DFT results

When CuIn₂PS₂ (No. 119) (at 6 gigapascals) is calculated with SCAN, the computed band gap is 0.44 eV.
We ran Tersoff (force field) on Ge₅Si₃ (No. 160) (+0.75% uniaxial strain parallel to [0001]) and found that its energy relative to the unstrained cell is 0.590 meV/atom and its uniaxial stress, positive in tension is 1.183 GPa.
We ran PBE+D3(BJ) on magnesium diselenite (No. 15) and found that its mean electron mass is 1.67 m_e.
We ran PBE+U on the gadolinium copper phosphide Gd₂Cu₃P₄ (No. 72) and found that its largest spin moment on one atom is 6.910 μB.
We ran PBEsol on the barium magnesium titanium oxide BaMgTi₂O₆ (No. 160) and found that its hole mass (harmonic mean over directions) is 1.378 m_e.
We ran r²SCAN on the hafnium titanium nitride HfTi₃N₂ (No. 31) (ε_biax = -1.2% in the (001) plane) and found that its density of states within about 0.4 eV of the Fermi level is 0.459 states/eV per atom, its energy relative to the unstrained cell is 3.928 meV/atom and its mean in-plane stress, positive in tension is -3.988 GPa.
When ZrTaCN (R3m) (+1.5% biaxial strain in the (0001) plane) is calculated with PET-OMat-S (machine-learned potential), the energy relative to the unstrained cell is 7.685 meV/atom and the mean in-plane stress, positive in tension is 6.875 GPa.
When Ga2InBN4 (P3m1) is calculated with r²SCAN+rVV10, the hole mass (harmonic mean over directions) is 0.651 m_e.
We ran PW91 on Ni₆AuCu₂Sn₃ intermetallic (No. 164) (ε_biax = +2% in the (0001) plane) and found that its computed band gap is 0.00 eV.
We ran PBE on Ga₈P₅As₃ (No. 6) (ε_biax = +0.5% in the (100) plane) and found that its longest distance from As to its first shell of neighbours is 2.487 Å and its strain normal to the (100) plane is -0.252 %.
When the magnesium tin oxide Mg₅Sn₂O₇ (No. 12) (at the lattice parameters of Mg₅Zn₂O₇) is calculated with PBEsol, the mean electron mass is 0.48 m_e.
When zinc manganite (No. 141) (-2.4% uniaxial strain parallel to [001]) is calculated with PBE (remark: not the ground state), the computed band gap is 0.15 eV. In the lab, ZnMn2O4 (spinel, I41/amd) shows a band gap of 1.7 eV (p-type).
When the sodium lanthanum tin oxide NaLaSn₂O₆ (No. 121) is calculated with r²SCAN, the computed smallest direct gap is 2.748 eV.
When TiCu2Al (P4mm) is calculated with r²SCAN, the energy of formation is -0.22 eV/atom.
When a 2D form of CdAs₂SnS₆ is calculated with HSE06, the electron affinity is 4.19 eV.
When germanium nitride (No. 220) is calculated with WC (remark: doubtful: it includes the strain energy of another functional's geometry), the energy of formation is -0.10 eV/atom. Experimentally, Ge3N4 (phase not stated) has a formation enthalpy of -0.0967 eV/atom (298 K).